Computed values

tetragonal As2 Ba2 O1 Sr2 in I4/mmm was studied in HSE06 + SOC, where its intrinsic a-axis conductivity per unit relaxation time (σa/τ) at T = 600 K equals 0.00013 ×10¹⁸ per Ω m s, its intrinsic a-axis conductivity per unit relaxation time (σa/τ) at T = 900 K equals 0.0078 ×10¹⁸ per Ω m s, its σc/τ (undoped, 600 K) equals 2.4e-05 ×10¹⁸ per Ω m s and its σc/τ (undoped, 900 K) equals 0.0013 ×10¹⁸ per Ω m s.

Within PBEsol + SOC, tetragonal Al5 Ir1 Y1 in P4/mmm is found to have a superconducting transition temperature for μ* = 0.10 of 0.00 K and a superconducting transition temperature for μ* = 0.16 of 0.00 K.

Within r2SCAN, β-LuBO₃ (600 K) is found to have a phonon frequency below which 50% of the heat is carried for a grain size of 100 nm of 78 cm^-1 and a phonon frequency below which 90% of the heat is carried for a grain size of 100 nm of 238 cm^-1.

orthorhombic Al1 As1 O4 in Cmmm (300 K) was studied in r2SCAN, where its median group velocity of heat-carrying phonons along the direction of highest thermal conductivity equals 4.6 km s⁻¹ and its median relaxation time of heat-carrying phonons along the highest-κ direction equals 8.5 ps.